formula; symmetry; system; experiment; functional; result
sodium zinc sulfide (Na6ZnS4); P6_3mc, no. 186; -; -; r²SCAN; "lattice constant a 8.879 Å; unit cell dimension c 6.857 Å; crystal density 2.352 g/cm^3; average distance from each atom to its closest neighbor 2.580 Å"
TiCrO3; R3c; -; -; PBE; "lattice constant a 5.012 Å; unit cell dimension c 13.92 Å; crystal density 4.863 g/cm^3; average distance from each atom to its closest neighbor 1.986 Å"
high cristobalite (SiO2); -; -; a = 7.12 Å (high cristobalite, high-temperature form), density = 2.2 g/cm³ (β-cristobalite); PBEsol; "lattice constant a 7.437 Å; crystal density 1.941 g/cm^3; average distance from each atom to its closest neighbor 1.610 Å"
Ga2SeS; P-6m2, no. 187; -; -; PBE+D3(BJ); "lattice constant a 3.680 Å; unit cell dimension c 15.66 Å; crystal density 4.529 g/cm^3; average distance from each atom to its closest neighbor 2.406 Å"
MgGeN2; R3m, no. 160; pressurized to 10 GPa; MgGeN2 (Pna21) at ambient pressure: density = 4.41 g/cm³ (X-ray density, X-ray powder diffraction); PBEsol; "lattice constant a 3.138 Å; unit cell dimension c 15.92 Å; crystal density 4.586 g/cm^3; average distance from each atom to its closest neighbor 1.856 Å; relative volume change -5.974 %"
beta-Ga2O3; C2/m; +3% uniaxial strain along [100]; "Ga2O3 (C2/m): a = 4.982, c = 13.433 Å (298 K, on the paper's own axes); unstrained Ga2O3 (β, C2/m): density = 5.96 g/cm³"; PBEsol; "lattice constant a 12.65 Å; b lattice parameter 3.024 Å; unit cell dimension c 5.759 Å; crystal density 5.816 g/cm^3; average distance from each atom to its closest neighbor 1.869 Å; minimum distance from Ga to its nearest neighbors 1.841 Å"
scandium gallium aluminum nitride (ScGaAl2N4); Pm, no. 6; (010) biaxial strain, ε = +4.5%; -; PBEsol; "lattice constant a 5.370 Å; b lattice parameter 3.136 Å; unit cell dimension c 5.851 Å; crystal density 3.787 g/cm^3; average distance from each atom to its closest neighbor 1.960 Å; minimum distance from Al to its nearest neighbors 1.931 Å"
rutile HfO2; -; pressurized to 6 GPa; HfO2 (phase not stated) at ambient pressure: density = 10.108 g/cm³ (X-ray diffraction); PBEsol; "lattice constant a 4.763 Å; unit cell dimension c 3.182 Å; crystal density 9.685 g/cm^3; average distance from each atom to its closest neighbor 2.053 Å; mean distance between the hafnium site and the 6 closest atoms 2.060 Å"
strontium praseodymium cobalt oxide (SrPrCo3O7); P2_1, no. 4; -; -; PBE+U; "lattice constant a 5.339 Å; b lattice parameter 7.996 Å; unit cell dimension c 8.109 Å; β (conventional cell) 91.70 °"
gold scandium chloride (AuScCl4); C2/m, no. 12; pressurized to 1.5 GPa; -; PBE+D3(BJ); "lattice constant a 11.29 Å; b lattice parameter 3.696 Å; unit cell dimension c 6.855 Å; crystal density 4.504 g/cm^3; average distance from each atom to its closest neighbor 2.516 Å; minimum distance from Cl to its nearest neighbors 2.492 Å"
Fe-Co-Cu compound Fe2CoCu; P2/m, no. 10; (001) biaxial strain, ε = +3.6%; -; PBE; "lattice constant a 4.578 Å; b lattice parameter 2.615 Å; unit cell dimension c 4.353 Å; crystal density 7.985 g/cm^3; average distance from each atom to its closest neighbor 2.535 Å; minimum distance from Fe to its nearest neighbors 2.535 Å"
tin silicide (SnSi3); P-4m2, no. 115; -; -; PBEsol; "lattice constant a 4.026 Å; unit cell dimension c 5.731 Å; crystal density 3.627 g/cm^3; average distance from each atom to its closest neighbor 2.432 Å"
MnRuO3; R3c; +2% biaxial strain in the (0001) plane; -; PBE; "lattice constant a 5.108 Å; unit cell dimension c 13.92 Å; crystal density 6.462 g/cm^3; average distance from each atom to its closest neighbor 1.979 Å; minimum distance from O to its nearest neighbors 1.961 Å; distance from O to its farthest first-shell neighbor 2.118 Å"
HfZrTa2Se8; P2/m; +3% biaxial strain in the (001) plane; -; r2SCAN+D3(BJ); "lattice constant a 6.469 Å; b lattice parameter 3.713 Å; unit cell dimension c 12.27 Å; crystal density 7.117 g/cm^3; average distance from each atom to its closest neighbor 2.631 Å; minimum distance from Zr to its nearest neighbors 2.694 Å"
Al8P4Sb3As; R3m, no. 160; (0001) biaxial strain, ε = -3%; -; PBEsol; "lattice constant a 7.888 Å; unit cell dimension c 20.34 Å; crystal density 3.545 g/cm^3; average distance from each atom to its closest neighbor 2.411 Å; minimum distance from Al to its nearest neighbors 2.343 Å; distance from Al to its farthest first-shell neighbor 2.621 Å"
NaLiAl2O4; Pc; -; -; PBE; "lattice constant a 5.084 Å; b lattice parameter 6.808 Å; unit cell dimension c 5.405 Å; crystal density 2.625 g/cm^3; average distance from each atom to its closest neighbor 1.858 Å; β (conventional cell) 90.31 °"